DFT results

[PBE0] Ge1 I2 Sr4 Te1 (P2/m): volume per atom = 39 Å³ per atom